{"compound": "H_i in a-In-Ga-Zn-O (In:Ga:Zn = 1:2:1)", "system": "171-atom supercell, sample 5", "method": "HISS + transition-state theory with r2SCAN prefactors", "remark": "a learned potential made the glass; the activation energy is too high, to judge by measurements; the highest saddle's energy is only estimated", "log10 D0 (cm²/s), q = +1, 100–400 °C": -1.4}
{"compound": "interstitial H in amorphous In-Ga-O with an In/Ga atomic ratio of 1/2", "system": "180-atom supercell, sample 5", "method": "HSE06 + transition-state theory with r2SCAN prefactors", "remark": "a learned potential made the glass; the activation energy is too high, to judge by measurements", "log10 D0 (cm²/s), q = +1, 100–400 °C": -0.4}
{"compound": "interstitial H in amorphous In-Zn-O with an In/Zn atomic ratio of 5/1", "system": "174-atom supercell, sample 6", "method": "HISS + transition-state theory with r2SCAN prefactors", "remark": "a learned potential made the glass; the activation energy is too high, to judge by measurements", "log10 D0 (cm²/s), q = +1, 100–400 °C": -1.0}
{"compound": "interstitial H in non-crystalline Ga2O3", "system": "180-atom supercell, sample 6", "method": "DD-PBE0 + transition-state theory with r2SCAN prefactors", "remark": "a learned potential made the glass; the activation energy is too high, to judge by measurements", "log10 D0 (cm²/s), q = +1, 100–400 °C": -1.3}
{"compound": "oxygen vacancy in amorphous In–Ga–Zn–O (In:Ga:Zn = 2:1:1)", "system": "171-atom supercell, sample 1", "method": "HSE06 (relaxed in HSE06) + transition-state theory with r2SCAN prefactors", "remark": "a learned potential made the glass; not checked against measurements; corrected for the glass's own relaxation", "log10 D0 (cm²/s), q = +2, 100–400 °C": -0.6}
{"compound": "H_i in a-In-Ga-Zn-O (In:Ga:Zn = 1:1:4)", "system": "156-atom supercell, sample 5", "method": "r2SCAN + transition-state theory", "remark": "a learned potential made the glass; the activation energy is too high, to judge by measurements", "log10 D0 (cm²/s), q = +1, 100–400 °C": -1.0}
{"compound": "O vacancy in amorphous Ga–Zn–O with a cation ratio Ga:Zn of 5:1", "system": "174-atom supercell, sample 3", "method": "HISS + transition-state theory with r2SCAN prefactors", "remark": "a learned potential made the glass; not checked against measurements; corrected for the glass's own relaxation", "log10 D0 (cm²/s), q = +2, 100–400 °C": -0.6}
{"compound": "H_i in a-In-Ga-Zn-O (In:Ga:Zn = 1:3:6)", "system": "154-atom supercell, sample 3", "method": "HSE06 (relaxed in HSE06) + transition-state theory with r2SCAN prefactors", "remark": "a learned potential made the glass; the activation energy is too high, to judge by measurements", "log10 D0 (cm²/s), q = +1, 100–400 °C": -1.8}